{"compound": "InGaZnO₄ with an amorphous structure", "system": "O atom (neighbours Zn at 1.87 Å (which has 4 O), Zn at 1.87 Å (3 O), In at 2.05 Å (5 O); 2.54 Å from the defect) at an O vacancy (charge +2; the missing O was bonded to 1 In, 1 Ga and 1 Zn; nearest metals In at 2.1 Å, Zn at 2.2 Å, Ga at 2.4 Å, Zn at 2.9 Å and Zn at 3.0 Å)", "method": "r2SCAN with half a core hole", "remark": "such values missed their lab check; a learned potential made the glass", "shift in the O K-edge absorption threshold with respect to the same atom without the defect [eV]": -0.03, "O K-edge XAS spectral centroid relative to that of the same atom in the absence of the defect [eV]": -0.07}